DFT results

## amorphous indium gallium zinc oxide with an atomic ratio of In:Ga:Zn = 3:1:1, O atom (bonded to 3 In and 1 Ga; 3.44 Å from the defect) at an O vacancy (charge +2; the missing O was bonded to 2 In and 2 Zn; nearest metals In at 2.2 Å, In at 2.3 Å, Zn at 2.4 Å, Zn at 2.8 Å and Zn at 3.0 Å)
HSE06 on r2SCAN geometries results
remark: such values missed their lab check; a learned potential made the glass
¹⁷O NMR quadrupolar coupling parameter C_Q: -1.55 MHz

## oxygen interstitial (O_i) in a-In-Ga-Zn-O with In:Ga:Zn = 4:2:3, at a site where it rests at charge 0 as a peroxide ion, with O bonded to Zn at 1.91 Å, Zn at 2.05 Å, and O bonded to In at 2.13 Å, In at 2.28 Å, In at 2.52 Å
hybrid DFT (HSE06) results
remark: a learned potential made the glass; not checked against measurements, and a related check on crystals missed; a single hole may be bound too weakly; one site in one model
(0/-) thermodynamic transition level below the conduction band edge: -0.48 eV
(-/2-) thermodynamic transition level below the conduction band edge: 1.06 eV
acceptor ionization energy (0/-): 2.57 eV
(-/2-) thermodynamic transition level above the valence band edge: 1.03 eV

## gas-phase ion-pair formation e⁻ + InMe(NHtBu) → InMe⁻ + NHtBu⁺ (rearranged) + e⁻
B2GP-PLYP-D3(BJ)//ωB97X-D3(BJ) results
remark: not checked against measurements
thermochemical threshold Eth(0 K): 6.20 eV

## Bi4I (#12), relaxed using the r2SCAN functional, b the shortest axis and a the longest
PBEsol + Boltzmann transport with a constant mean free path results
remark: the same calculation in r2SCAN missed its lab check; without dispersion, so weakly bound layers or chains may lie too far apart; the mean Hall coefficient's sign depends on the scattering that is assumed; so anisotropic that a polycrystal's value can lie far from the mean
orientationally averaged weak-field ordinary Hall coefficient at 295 K: 18.0 ×10⁻¹⁰ m³/C

## SiF2 adsorbed on the hydroxylated monoclinic ZrO2 (-111) surface (4.5 bridging OH/nm²), not dissociated, surface concentration 0.75E14 cm-2
HSE06-D3//r2SCAN+rVV10 results
remark: not checked against measurements; a bond of the surface opens
adsorption energy (negative if bound): -2.41 eV

## amorphous InGaZnO4, Ga atom (neighbours O at 1.83, 1.84, 1.89 and 1.94 Å; nearest metal Ga at 2.95 Å; 4.51 Å from the defect) at an O vacancy (charge +1; the missing O was bonded to 2 In and 1 Zn; nearest metals In at 1.9 Å, In at 2.2 Å, Zn at 2.5 Å, Ga at 3.4 Å and Ga at 3.6 Å)
LAK on r2SCAN geometries results
remark: a learned potential made the glass; this form is never the stable one in HSE06
atomic s spin population ρs in the PAW sphere: 0.002 electrons
p component of the local spin magnetization in the PAW sphere: 0.004 electrons
spin-up minus spin-down d occupation in the atom's PAW sphere: 0.002 electrons

## unpassivated germanium (100) in the p(2×2) tilted-dimer structure, surface Ge atom (bonded to 3 Ge, and to O of the adsorbate; 0.5 Å below the adsorbate-free surface's top heavy atom) beside intact adsorbed MoO2Cl2, surface coverage 0.78 nm⁻²
HSE06 ΔSCF on r2SCAN+rVV10 geometries results
remark: its lab check passed, but had no case like this; a 3p hole stands in for the 3d one
Ge 3d5/2 BE (vs. E_vac of the adsorbate-free surface, one-point calibration to experiment): 34.26 eV
EB(Ge 3d5/2) − EB(substrate Ge 3d5/2): 0.44 eV

## OH- and NH-terminated β-Si3N4(0001) (6.0 OH/nm², 6.0 NH/nm²), H2O adsorbed on a full inhibitor layer of bis(dimethylamino)dimethylsilane (bound by SiMe2(NMe2)2 + H* → SiC4H12N* + C2H7N; 2.0 per nm²), cell footprint 1.50 nm², gas pressure set to 10 Pa
transition-state theory on ωB97M-V//r2SCAN+rVV10 results
remark: r2SCAN+rVV10 missed its lab check on layers' densities and losses; the slab has a lower form
common logarithm of the fraction of sites occupied by the intact molecule at equilibrium at 250 °C, disregarding reactions: -10.2

## gaseous C6H4 (SMILES c1ccccc#1)
ωB97M-V//ωB97X-D3(BJ) results
remark: not checked against measurements
adiabatic EA: 0.72 eV

## ZrHg3 (Pm-3m), r2SCAN structure
PBEsol + Boltzmann transport with a constant relaxation time results
remark: the same calculation in r2SCAN missed its lab check on Hall coefficients for a constant mean free path; the lattice has imaginary phonons at 295 K in one or more functionals; the mean Hall coefficient's sign depends on the scattering that is assumed
ordinary Hall coefficient for ωcτ ≪ 1 at 295 K (RH < 0 for electrons): -2.46 ×10⁻¹⁰ m³/C

## 180° (10-10) domain wall in the R3c phase of LiTaO3, the X wall
r2SCAN+rVV10 results
DW width 2ξ from tanh fit: 2.1 Å

## native oxide of molybdenum, modeled as amorphous MoO3 with 4.1 OH per nm², reaction Hf(NMe2)4 → Hf(NMe2)3* + NMe2* (Hf(NMe2)4 = tetrakis(dimethylamido)hafnium) at a full inhibitor layer of ethanol (bound by EtOH + OH* → C2H5O* + H2O; 3.4 per nm²), less one molecule per cell,, cell footprint 1.46 nm², gas pressure set to 10 Pa
transition-state theory on rev-vdW-DF2//r2SCAN+rVV10 results
remark: not checked against measurements; a structure isn't fully relaxed; from a constrained structure, not a true saddle; its electronic state is in doubt; one patch of a glass that a learned potential made; other bonds change too; the product can fall back, so it assumes a further step that takes 1 s; with estimated vibrations
log10 of the site-normalised net rate (s⁻¹) at 150 °C, parallel reactions not considered: 1.4
log10 of the site-normalised net rate (s⁻¹) at 250 °C, parallel reactions not considered: 0.7
log10 of the site-normalised net rate (s⁻¹) at 350 °C, parallel reactions not considered: -1.8

## otherwise H-saturated Si(110) surface, band of the Si-H stretch of SiH3 bonded to Ge (2 modes per cell) at the reacting site after the step Si2H6(g) → SiH3* + SiH3* (at two bonded surface atoms (bare Ge and bare Ge)), A_cell = 1.3 nm²
DFT-PBEsol results
remark: the product may have lower forms
average interatomic distance in the bonds that stretch: 1.496 Å

## NbP (#109), freestanding 0.66-nm-thick (112)-oriented thin film, asymmetric slab of 6 atomic layers, Nb-terminated top surface, T = 300 K, transport along [11-1]
DFT (r2SCAN) results
remark: not checked against measurements; magnetic here, unlike the bulk, perhaps spuriously; functionals differ widely on its moments
G_ball/W (ΔEF = -0.2 eV): 1.43 G₀/nm
G_ball/W (ΔEF = -0.1 eV): 1.81 G₀/nm
G_ball/W (ΔEF = +0.1 eV): 1.10 G₀/nm
G_ball/W (ΔEF = +0.2 eV): 2.37 G₀/nm

## entrance-channel complex of the protolysis TiCl4(g) + (CH3)2NNH2(g) → Ti(CH3N(CH3)NH)Cl3(g) + HCl(g), in the singlet electronic state
ωB97X-D3(BJ) results
H–Cl distance (bond formed in the reaction): 2.57 Å
MBO(H–Cl) for the bond formed during the reaction: 0.04

## surface reaction BH3(ads) + I(ads) → BH2(ads) + HI(ads) on Mo(321)
r2SCAN+rVV10//rev-vdW-DF2 results
remark: the same calculation in rev-vdW-DF2 missed its lab check
activation barrier from reactants adsorbed at infinite separation: 2.80 eV